DFT results

PBEsol predicts that SnGeSi2O8 (Cmm2) has a shear modulus (Hill average) of 146.4 GPa, a Young's modulus (Hill average) of 366.5 GPa and a Poisson's ratio (Hill average) of 0.252.
PBEsol gives Pb5SeTe4 (R-3m) a shear modulus (Hill average) of 27.63 GPa, a Young's modulus (Hill average) of 69.19 GPa, an elastic constant C11 of 82.06 GPa, an elastic constant C12 of 21.49 GPa and an elastic constant C13 of 36.24 GPa.